{"formula": "reaction Ti(cyclo[CCHCHCHCHCH])(C6H6)* → Ti(C6H6)* + cyclo[CCHCHCHCHCH]* on Si-terminated C54-TiSi2(111)", "xc": "r²SCAN+rVV10//rev-vdW-DF2", "remark": "the same calculation in rev-vdW-DF2 missed its lab check; the saddle has no imaginary mode on a rigid slab", "intrinsic activation energy of the surface step, from the adsorbed reactant [eV]": 0.39}
{"formula": "cleavage of chlorine from surface-bound Ta(CH3)Cl2, with Ta(CH3)Cl and Cl both staying adsorbed, on Al3Ta(110) terminated by aluminum", "xc": "optB88-vdW//rev-vdW-DF2", "remark": "the same calculation in rev-vdW-DF2 missed its lab check", "intrinsic activation energy of the surface step, from the adsorbed reactant [eV]": 0.48}
{"formula": "reaction Hf(N(CH3)2)2* → Hf(CH3NCH2)(N(CH3)2)* + H* on Si-terminated HfSi(210) (axes b < c < a)", "xc": "r²SCAN+rVV10//rev-vdW-DF2", "remark": "the same calculation in rev-vdW-DF2 missed its lab check; the barrier may be too low, as DFT didn't follow the whole path", "intrinsic activation energy of the surface step, from the adsorbed reactant [eV]": 0.69}
{"formula": "surface reaction Ta(CH3)2Cl2_ads → Ta(CH3)Cl2_ads + CH3_ads on TaSi2(10-12), Si termination", "xc": "rev-vdW-DF2", "remark": "this method missed its lab check; the surface itself rearranges; the saddle has no imaginary mode on a rigid slab; the saddle is mainly another motion than the bond's breaking", "intrinsic activation energy of the surface step, from the adsorbed reactant [eV]": 0.26}
{"formula": "reaction Ru(dmbd)(CO)3* → Ru(CH3C(CH)C(CH2)CH3)(CO)3* + H* on Ru/Si-terminated CsCl-type RuSi(110)", "case": "dmbd: 2,3-dimethylbutadiene", "xc": "rev-vdW-DF2", "remark": "this method missed its lab check; the barrier may be too low, as DFT didn't follow the whole path", "intrinsic activation energy of the surface step, from the adsorbed reactant [eV]": 1.01, "transition-state energy relative to the gas-phase reactant [eV]": 0.21}
{"formula": "surface reaction CH2OH(ads) → CH2(ads) + OH(ads) on Mo/N-terminated β-Mo2N(001)", "xc": "optB88-vdW//rev-vdW-DF2", "remark": "the same calculation in rev-vdW-DF2 missed its lab check; the program warned about an electronic state", "intrinsic activation energy of the surface step, from the adsorbed reactant [eV]": 0.43}
{"formula": "dissociation of H from adsorbed BHOC(CH3)(CHC(CH3)(O)), leaving BOC(CH3)(CHC(CH3)(O))* with H* also adsorbed, at Cu(111)", "xc": "optB88-vdW//rev-vdW-DF2", "remark": "the same calculation in rev-vdW-DF2 missed its lab check", "intrinsic activation energy of the surface step, from the adsorbed reactant [eV]": 0.42}
{"formula": "CH3CH2CH2CH2* dissociation to CH3CH2CH2CH* + H* at the (111) surface of platinum", "xc": "RPBE//rev-vdW-DF2", "intrinsic activation energy of the surface step, from the adsorbed reactant [eV]": 0.78}
{"formula": "bond-breaking step that turns adsorbed CH3CNCH2 into adsorbed CH2CNCH2 plus hydrogen adatom on Al/Rh-terminated RhAl(110)", "xc": "RPBE//rev-vdW-DF2", "intrinsic activation energy of the surface step, from the adsorbed reactant [eV]": 0.74}
{"formula": "reaction SiClN(CH3)2* → N(CH3)2* + SiCl* on Si-terminated MnP-type RhSi(011) (axes b < a < c)", "xc": "r²SCAN+rVV10//rev-vdW-DF2", "remark": "the same calculation in rev-vdW-DF2 missed its lab check; the top lies below the separated reactants or products", "intrinsic activation energy of the surface step, from the adsorbed reactant [eV]": 0.64}
{"formula": "reaction cyclo[C(CH2CH3)CH2CHCHCHCH]* → PhEt* + H* on Mo(321)", "case": "PhEt: ethylbenzene", "xc": "rev-vdW-DF2", "remark": "this method missed its lab check", "intrinsic activation energy of the surface step, from the adsorbed reactant [eV]": 0.24}
{"formula": "reaction Ru(EtCp)(dmpd)* → Ru(CH3C(CH)CHC(CH2)CH3)(EtCp)* + H* on Ru(0001) precovered with 5.0 H per nm²", "case": "1.59 nm² cell, dmpd: 2,4-dimethylpentadienyl", "xc": "optB88-vdW//rev-vdW-DF2", "remark": "the same calculation in rev-vdW-DF2 missed its lab check on clean surfaces' barriers; the search may have missed a lower arrangement of the layer", "intrinsic activation energy of the surface step, from the adsorbed reactant [eV]": 0.62, "coverage-induced shift of the transition-state energy from its clean-surface value, both relative to the gas phase [eV]": 0.11}
{"formula": "reaction Ni(tmeda)* → Ni(CH3N(CH2)CH2CH2N(CH3)CH3)* + H* on Al/Ni-terminated NiAl(110)", "case": "tmeda: tetramethylethylenediamine", "xc": "rev-vdW-DF2", "remark": "this method missed its lab check; the barrier may be too low, as DFT didn't follow the whole path", "intrinsic activation energy of the surface step, from the adsorbed reactant [eV]": 0.95}
{"formula": "SiF2I2* → SiFI2* + F* on the Si-terminated tetragonal MoSi2(112) surface", "xc": "optB88-vdW//rev-vdW-DF2", "remark": "the same calculation in rev-vdW-DF2 missed its lab check", "intrinsic activation energy of the surface step, from the adsorbed reactant [eV]": 0.81, "transition-state energy relative to the gas-phase reactant [eV]": 0.15}
{"formula": "formation of SiH2I* and I* from SiH2I2* on the Ni/Si-terminated NiSi(111) slab at an initial coverage of 2.6 Si* per nm²", "case": "1.16 nm² cell", "xc": "optB88-vdW//rev-vdW-DF2", "remark": "the same calculation in rev-vdW-DF2 missed its lab check on clean surfaces' barriers", "intrinsic activation energy of the surface step, from the adsorbed reactant [eV]": 0.46, "Ea,rev (from separately adsorbed products) [eV]": 1.34, "transition-state energy relative to the gas-phase reactant [eV]": -0.26}
{"formula": "the reaction AlH3Br* → AlH3* + Br* on Al-terminated Al3Ti(110)", "xc": "RPBE//rev-vdW-DF2", "intrinsic activation energy of the surface step, from the adsorbed reactant [eV]": 0.30}
{"formula": "CH3CHCHC* → CH2CHCHC* + H* on the Si-terminated tetragonal WSi2(112) surface", "xc": "RPBE//rev-vdW-DF2", "intrinsic activation energy of the surface step, from the adsorbed reactant [eV]": 1.25}
{"formula": "reaction Ni(EtCp)* → Ni* + (EtCp)* on Ni(111)", "xc": "RPBE//rev-vdW-DF2", "remark": "the saddle has no imaginary mode on a rigid slab; DFT didn't follow the whole path", "intrinsic activation energy of the surface step, from the adsorbed reactant [eV]": 1.39}
{"formula": "the reaction AlH2(N(CH3)3)* → AlH(N(CH3)3)* + H* on Al-terminated γ-TiAl(110)", "xc": "optB88-vdW//rev-vdW-DF2", "remark": "the same calculation in rev-vdW-DF2 missed its lab check", "intrinsic activation energy of the surface step, from the adsorbed reactant [eV]": 0.21}
{"formula": "reaction Ir(EtCp)(chd)* → Ir(cyclo[C(CHCH3)CHCHCHCH])(chd)* + H* on Ir(111) precovered with 7.4 O per nm²", "case": "1.61 nm² cell, chd: 1,3-cyclohexadiene", "xc": "optB88-vdW//rev-vdW-DF2", "remark": "the same calculation in rev-vdW-DF2 missed its lab check on clean surfaces' barriers; includes a transfer of charge that depends on the cell, and is probably overstated; an adsorbed state may be short-lived; the barrier may be too high, as the path starts above the reactants' lowest state", "intrinsic activation energy of the surface step, from the adsorbed reactant [eV]": 1.19}
{"formula": "reaction Ta((CH3)3CN)(NH)* → Ta((CH3)3CN)N* + H* on N-terminated ε-TaN(10-11)", "xc": "rev-vdW-DF2", "remark": "this method missed its lab check", "intrinsic activation energy of the surface step, from the adsorbed reactant [eV]": 0.83}
{"formula": "Al–I bond cleavage AlI* → Al* + I* on the Al/Sc-terminated (111) face of Al3Sc", "xc": "r²SCAN+rVV10//rev-vdW-DF2", "remark": "the same calculation in rev-vdW-DF2 missed its lab check", "intrinsic activation energy of the surface step, from the adsorbed reactant [eV]": 0.21, "transition-state energy relative to the gas-phase reactant [eV]": -2.43}
{"formula": "the reaction MoO(OH)* → MoO* + OH* on Si-terminated Mo5Si3(110)", "xc": "RPBE//rev-vdW-DF2", "remark": "only an estimate, as no saddle converged", "intrinsic activation energy of the surface step, from the adsorbed reactant [eV]": 0.42}
{"formula": "Al(CH3)2Cl2* → Al(CH3)2Cl* + Cl* on the Al-terminated θ-CuAl2(001) surface", "xc": "rev-vdW-DF2", "remark": "this method missed its lab check", "intrinsic activation energy of the surface step, from the adsorbed reactant [eV]": 0.16}